DFT results

formula	symmetry	functional	remark	result
NaLa(NH2)4	#9	r²SCAN	-	b-axis electron effective mass 0.47 mₑ; me* perpendicular to that axis 0.51 mₑ
Cs3YNp2Se6	C2/m	r2SCAN+rVV10	-	electron density-of-states effective mass 0.72 mₑ; conduction-band effective DOS at room temperature 1.5e+19 cm^-3; energy of the next same-spin conduction band above the lowest conduction band 0.37 eV; separation between the spin-up and spin-down conduction band minima 0.26 eV; effective hole mass 1.4 mₑ; valence band DOS mass 1.1 mₑ
intermetallic La2PtZn3Al4	#115	r²SCAN	-	spectral extent of optical hyperbolicity 0.00 eV; average interband ε₂ between 800 and 2500 nm 29
scandium osmium carbide (Sc3OsC4)	#12	r²SCAN	metallic, and in good metals electrons carry most of the heat	Pugh's ratio B/G 1.54; longitudinal speed of sound 7.50 km s⁻¹; shear wave velocity 4.42 km s⁻¹; Debye velocity 4.90 km s⁻¹; TD 645 K; glass limit of κ_lat 1.8 W m⁻¹ K⁻¹